1. bare RuAl(110), surface Ru atom (bonded to 6 Al and 4 Ru, and to 2 Si of the adsorbate; 0.1 Å above the adsorbate-free surface's top heavy atom) beside reacted Si2Cl6 (split into Cl3Si2 (on Ru) and 3 × Cl (on Al and Ru)), coverage 1.00 per nm²: r2SCAN on r2SCAN+rVV10 geometries (remark: other products may be lower) ground-state Bader charge of Ru -2.20 e, final-state partial charge on Ru from Bader analysis, including the charge of the core hole -2.01 e
2. Ru(0001)-(2×2) with 0.25 ML of O in hcp sites, surface Ru atom (bonded to H, O and 9 Ru, and to C of the adsorbate; 1.0 Å below the adsorbate-free surface's top heavy atom) beside the adsorbed product of the step Pt(MeCp)Me3 → C9H15Pt* + H* (Pt(MeCp)Me3 dissociates at a C-H bond of the ring's methyl), coverage 0.99 per nm²: r2SCAN on r2SCAN+rVV10 geometries (remark: the product may have lower forms) ground-state Bader charge of Ru 0.35 e, final-state partial charge on Ru from Bader analysis, including the charge of the core hole 0.02 e